Within ωB97M-V//ωB97X-D3(BJ), the dissociation of gaseous InCl$_2$(NH$_2$)⁺ into InCl(NH$_2$) and Cl⁺ (remark: not checked against measurements) is found to have a D(0 K) of 7.50 eV.
A Hf atom (in C6H17HfN2O; bonded to 2 N and O, and to 2 O of the surface) of the adsorbed product of the step O-Hf(NEtMe)3* + H2O → O-Hf(NEtMe)2(OH)* + HNEtMe (earlier: Hf(NEtMe)4 binds at O-H and loses NEtMe as HNEtMe) on hydroxylated monoclinic HfO$_2$($\bar{1}$11) surface (2.3 terminal OH/nm², 2.3 bridging OH/nm²) (0.76 nm⁻² coverage) was studied in r²SCAN ΔSCF on r²SCAN+rVV10 geometries (remark: its lab check passed, but had no case like this; its calibration, in a metal, may not carry over; the product may have lower forms; less sure for a transition metal in a compound), where its Hf 4f7/2 core-level binding energy (CLBE, from the surface's pre-adsorption vacuum level, aligned to one measured peak) equals 20.81 eV.
The reaction SiHCl3(g) → SiHCl2* + Cl* (dissociative adsorption; the two halves go to the two atoms of one dimer) at whichever two nearby dimer atoms give the lowest path (bare Si and bare Si) on clean Si(001)-(2×1) surface (A = 2.36 nm² per surface cell) was studied in transition-state theory on rev-vdW-DF2//r²SCAN+rVV10 (remark: r2SCAN+rVV10 missed its lab check on barriers; a barrierless path may exist), where its base-10 logarithm of the rate constant (s⁻¹) at 800 °C, with the adsorbed state as the initial state equals 11.1 and its base-10 logarithm of the rate constant (s⁻¹) at 1000 °C, with the adsorbed state as the initial state equals 11.2.
An inhibitor layer of (dimethylamino)dimethyl(octyl)silane (bound by SiMe2(nOct)(NMe2) + H* → SiC10H23* + C2H7N) on methylated amorphous SiO2 (a model of SiOCH), with 2.8 Si-CH3 and 1.4 OH per nm² (1.45 nm² cell) was studied in HSE06-D3(BJ)//r²SCAN+rVV10 (remark: r2SCAN+rVV10 missed its lab check on layers' densities and losses; one more molecule would fit; one patch of a glass that a learned potential made; the slab may have a lower form), where its saturated surface coverage, with filling stopped when sites run out or the energy gain per further molecule is more than 0.6 eV below that of the first equals 0.7 molecules per nm².